* apatite-type Ba5V3O12Cl, T = 300 K: r2SCAN 100 × F_cubic/F_harmonic at classical thermal displacements 16, 4ph percentage of the scattering rate of heat-carrying modes 12, percentage contribution of tunneling to thermal conductivity 29